CdHgZn2Se4 in P-42m, no. 111 by SOGGA -> calculated direct band gap 0.331 eV